Computed values

Within CCSD(T)//ωB97X-D3(BJ), the reaction of Al(CH3)2Cl with PH3 to form Al(CH3)2(PH2) and HCl in the gas phase (remark: the same calculation in ωB97M-V missed its lab check on activation energies; the saddle lies below the separated products) is found to have an activation enthalpy at 298 K (from separated reactants, singlet path) of 110.2 kJ/mol. the reaction of SiCl3OCH3 with CH3OH to form SiCl2(OCH3)2 and HCl in the gas phase was studied in PW6B95-D3(BJ)//ωB97X-D3(BJ) (remark: the same calculation in ωB97M-V missed its lab check on activation energies), where its activation enthalpy at 298 K (from separated reactants, singlet path) equals 57.1 kJ/mol. Within r2SCAN-D4//ωB97X-D3(BJ), the gas-phase addition reaction of WOF4 with H2S giving W(OH)(SH)F4 (remark: not checked against measurements) is found to have an activation enthalpy at 298 K (from separated reactants, singlet path) of 84.4 kJ/mol. the protolytic ligand substitution of MoI4(g) with (CH3)3CNH2(g) that produces Mo((CH3)3CNH)I3(g) and releases HI(g) was studied in r2SCAN-D4//ωB97X-D3(BJ) (remark: the same calculation in ωB97M-V missed its lab check on activation energies), where its activation enthalpy at 298 K (from separated reactants, triplet path) equals 33.8 kJ/mol.